Crystal & Symmetry & Case & Method & Remark & Magnetic moment [μB/atom] \\
\hline
tetragonal MnFeAl2Sn2 & No. 115 & -3.6% biaxial strain in the (001) plane, other dimensions held & AM05 & - & 0.4 \\
hexagonal Ti3Mn3Sn2 & No. 187 & +1% uniaxial strain along [0001] & DFT-PBE & doubtful & 0.7 \\
CsCl-type CoSi & - & - & TPSS & - & 0.3 \\
tetragonal RbKMnF4 & No. 107 & - & DFT-PBE & - & 0.7 \\
Rb4Ni6AuSn2 & R-3m & - & DFT-PBE & - & 0.2 \\
monoclinic CdCrSi & No. 5 & - & DFT-PBE & doubtful & 0.2 \\
hexagonal MoVS4 & No. 187 & -1% uniaxial strain along [1-100] & PBE+D3(BJ) & - & 0.1 \\
monoclinic H4MnO2Br2 & No. 12 & +2% uniaxial strain along [010] & DFT-HSE06 & not the ground state & 0.6 \\
rhombohedral MnInGaO4 & No. 160 & - & DFT-PBE & not the ground state & 0.7 \\
orthorhombic RbVFeF7 & No. 63 & - & PBE+U & - & 0.5 \\
tetragonal NiTa2O6 & No. 136 & spins alternating (001) planes & PBEsol+U & - & 0.0 \\
Mn4Bi3As & P-6m2 & - & DFT-PBE & - & 1.7 \\